PET-OMat-S (machine-learned potential) predicts that Ti2Fe2RhNiAl2 (No. 115) has a formation energy from the elements of -0.65 eV per atom.